Calculated properties

When a freestanding sheet of WSTe (bilayer, one layer rotated by 180°, S directly above Te) is calculated with DFT (r2SCAN) (remark: doubtful), the vacuum work function is 3.05 eV. When a freestanding sheet of Ti2PSe2 (two monolayers in the same orientation, selenium above selenium) is calculated with DFT (LDA) (remark: doubtful), the vacuum work function is 5.58 eV. We ran DFT-PBEsol on a freestanding sheet of SnGeTe2 (2L, θ = 180°, Sn aligned over a subsurface Te atom) (remark: doubtful) and found that its vacuum work function is 4.78 eV. When a freestanding sheet of Mn2Ga2Se5 (two monolayers in the same orientation, selenium above selenium) is calculated with rVV10, the vacuum work function is 4.24 eV. We ran r2SCAN+rVV10 on a freestanding sheet of Ni3GaTe2 (bilayer, one layer rotated by 180°, Te directly above Ga) and found that its vacuum work function is 4.42 eV. When a freestanding sheet of TaS2 (two monolayers stacked with a 180° twist, sulfur above sulfur) is calculated with rev-vdW-DF2, the vacuum work function is 6.15 eV. When a freestanding sheet of TaSe2 (parallel-stacked bilayer, Se on top of Ta) is calculated with HSE06+D3(BJ), the vacuum work function is 4.75 eV. We ran HSE12s on a freestanding sheet of Mn2SSe2 (two monolayers stacked with a 180° twist, selenium above selenium) and found that its vacuum work function is 6.08 eV. When a freestanding sheet of CoSe is calculated with optB86b-vdW, the vacuum work function is 4.53 eV. When a sheet of NpO2F2 is calculated with rev-vdW-DF2 (remark: doubtful), the vacuum work function is 7.30 eV. When a freestanding sheet of InSb2Se (bilayer, one layer rotated by 180°, Sb directly above Se) is calculated with mBEEF (remark: doubtful), the vacuum work function is 5.53 eV. We ran DFT (LDA) on a freestanding sheet of InSb2Te4 (double layer, interlayer rotation 180°, Te over a subsurface Te site) and found that its vacuum work function is 4.63 eV. When a freestanding sheet of Co2AsTe2 (bilayer, one layer rotated by 180°, Te directly above Co) is calculated with r2SCAN+rVV10, the vacuum work function is 4.78 eV. When a freestanding sheet of FeCl2 is calculated with r2SCAN+rVV10, the vacuum work function is 5.42 eV. When a sheet of InGaSSe2 (two layers, turned 180°, Se over In) is calculated with r2SCAN+D3(BJ) (remark: doubtful: the k-mesh, or the interpolation on it, may be too coarse), the vacuum work function is 4.00 eV. We ran rVV10 on a freestanding sheet of SnZnS2 (untwisted bilayer, S facing a hollow of the other layer) (remark: doubtful) and found that its vacuum work function is 3.42 eV. When a freestanding sheet of Ni2AsSe2 (two monolayers in the same orientation, selenium above selenium) is calculated with vdW-DF, the vacuum work function is 5.31 eV. When a freestanding sheet of SnAsSe3 (bilayer, 0° twist, Se over deeper-lying Se) is calculated with HSE06+D3(BJ), the vacuum work function is 5.21 eV. When a freestanding sheet of MnSeTe (two monolayers stacked with a 180° twist, selenium above selenium) is calculated with DFT (LDA) (remark: doubtful), the vacuum work function is 4.86 eV. We ran rev-vdW-DF2 on a freestanding sheet of Ge2SeTe (0°-stacked bilayer with Se directly above non-interfacial Ge) (remark: doubtful) and found that its vacuum work function is 3.71 eV. When a freestanding sheet of PbSnSe2 (bilayer, one layer rotated by 180°, Pb directly above Sn) is calculated with DFT (LDA) (remark: doubtful), the vacuum work function is 5.51 eV. We ran DFT (LDA) on a freestanding sheet of GeSb2Se4 (bilayer, 0° twist, Se over deeper-lying Se) (remark: doubtful: the k-mesh, or the interpolation on it, may be too coarse) and found that its vacuum work function is 5.75 eV. We ran rev-vdW-DF2 on a sheet of PbZnSe2 (two layers, turned 180°, Se over a hollow) (remark: doubtful) and found that its vacuum work function is 2.95 eV. We ran r2SCAN+D3(BJ) on a sheet of NbSeTe (remark: doubtful) and found that its vacuum work function is 5.16 eV.